Computed values

Compound	Symmetry	Case	Method	Remark	Result
reaction Al(CH3CH(CH2)CH3)(acac)* → Al(CH3CH(CH2)CH3)* + acac* on Al-terminated NiAl(100)	-	acac: acetylacetonate	optB88-vdW//rev-vdW-DF2	the same calculation in rev-vdW-DF2 missed its lab check	reaction barrier measured from the adsorbed reactant 0.99 eV
cubic zirconium carbide	No. 225	neutral Zr vacancy (V_Zr), chemical-potential range limited by precipitation of the pure elements or by vacancies forming spontaneously, without other compounds as competing phases	PBEsol on r²SCAN geometries	not checked against measurements; a lower resting form isn't counted; the vacancy reconstructs	formation energy in the Zr-rich limit 7.42 eV; formation energy in the C-rich limit 6.45 eV